According to LAK with a full core hole on r2SCAN geometries, an O atom (neighbours Zn at 1.94 Å (which has 3 O), Ga at 1.94 Å (4 O), Ga at 1.97 Å (4 O), Zn at 2.37 Å (4 O); 2.0 Å from the defect) at an O vacancy (charge +2; the missing O was bonded to 2 Ga and 1 Zn; nearest metals Ga at 1.6 Å, Ga at 2.0 Å, Zn at 2.4 Å, Ga at 3.3 Å and Zn at 3.3 Å) in amorphous In-Ga-Zn oxide (In:Ga:Zn = 1:3:6) (remark: such values missed their lab check; a learned potential made the glass; includes a lasting rearrangement of the glass) has an E<sub>onset</sub>(with defect) − E<sub>onset</sub>(without defect) for the same atom's O K-edge absorption of 0.13 eV and an E<sub>centroid</sub>(with defect) − E<sub>centroid</sub>(without defect) for the same atom's O K-edge absorption of -0.76 eV.